First-principles data

## ordered In0.6Ga0.4P0.2As0.8 (100) surface (Imm2, no. 44), 6.3 Å thick layer
LDA results
ionization potential: 5.03 eV

## GeSi5 (P3m1, no. 156)
PET-OMAD-S (machine-learned potential) results
volume: 20.4 Å³ per atom

## δ-WN (11-20) surface, 14.3 Å thick layer
r2SCAN results
theoretical band gap: 0.00 eV

## ordered Ge0.5Si0.5O2 (100) surface (P2_1, no. 4), 4.3 Å thick layer
LDA results
remark: doubtful: it includes the strain energy of another functional's geometry
surface energy: 0.57 J/m²